Computed values

| Crystal | Space group | Case | Method | Remark | Result |
|---|---|---|---|---|---|
| MnAg3 | Cmmm | - | PET-OMat-S (machine-learned potential) | not the ground state | bulk modulus B0 87 GPa |
| Ba2InGaO4F2 | I4/mmm | - | CHGNet 0.3.0 (machine-learned potential) | - | softest optical mode frequency at q = 0 (negative if unstable) -107.8 cm^-1 |
| ordered Sn0.0625Ge0.0625Si0.875 | P-42m | - | DFT (PBE) | - | average volume per atom 21.4 Å³/atom |
| BiTaN2Cl2 | Cmmm | - | SCAN | doubtful: the k-mesh, or the interpolation on it, may be too coarse | electronic density of states near the Fermi level (within about 0.2 eV) 0.176 states/eV per atom |
| Zn3InScO6 | R3m | under uniaxial strain of +1% in the [11-20] direction | r2SCAN meta-GGA | - | unit-cell edge length a 3.384 Å; c 41.58 Å; density 5.418 g/cm³; mean nearest-neighbour distance 1.993 Å; minimum first-shell distance around Zn 1.937 Å; maximum first-shell bond length around zinc 2.051 Å |
| GeSb2S2Te2 | R3m | +3% biaxial strain in the (0001) plane | HSE06 hybrid DFT | - | theoretical electronic band gap 0.74 eV |
| PbZnSeTe | R3m | - | DFT-LDA | - | electron effective mass m* 0.40 m_e |
| ordered InSb0.8As0.2 | R3m | +3% [0001] uniaxial strain, lateral dimensions fixed | PET-OMat-S (machine-learned potential) | - | energy difference ΔE with respect to the unstrained lattice 7.096 meV/atom; applied uniaxial stress (σ > 0 for tension) 2.121 GPa |